Calculated properties

ClHSr [P4/nmm, no. 129]
functional: GW (G0W0@LDA)
calculated min. direct gap: 6.054 eV